{"formula": "cadmium zinc sulfide Cd3ZnS4", "sg": "I-42m, #121", "case": "(102) slab", "xc": "RPBE", "DFT-RPBE adsorption energy E_ads of H [eV]": 1.22}
{"formula": "manganese nickel silicide MnNiSi2", "sg": "P2_1, #4", "case": "(100) slab", "xc": "RPBE", "DFT-RPBE adsorption energy E_ads of H [eV]": -0.04, "DFT-RPBE adsorption energy E_ads of O [eV]": -0.04, "hydrogen adsorption energy minus oxygen adsorption energy calculated with the RPBE functional [eV]": 0.00}